Simulation summary

With r²SCAN+D3(BJ), we obtain for a nanosheet of PtSn4S9Se [No. 8] (2 layers) (remark: doubtful) an ionization potential of 6.79 eV.

With optB86b-vdW, we obtain for a sheet of ZrICl [C2/m] (1 layer) an ionization potential of 4.31 eV.

With rVV10+SOC, we obtain for a nanosheet of PuBr3-type neodymium bromide (2 layers) an ionization potential of 6.65 eV.

Calculations on Hg2SiTe4(1 0 1) [No. 121] (16.7 Å film) with DFT-HSE06 yield an ionization potential of 5.68 eV.

Calculations on Al2B2P3As(11-20) [No. 156] (7.0 Å film) with DFT-r2SCAN yield an ionization potential of 5.52 eV.

With DFT (LDA), we obtain for a (100) slab of Rb2Cs3I5 (about 8 Å thick ({211} on the underlying cubic axes), with Na for the outermost Cs) an ionization potential of 6.00 eV.

With DFT-HSE06, we obtain for the (100) surface of In2Ga3As3Sb2 [Imm2] (6.3 Å film) an ionization potential of 5.13 eV.

Calculations on HgPb2O2Cl2(1 1 0) [No. 12] (11.0 Å film) with DFT-PBEsol yield an ionization potential of 6.10 eV.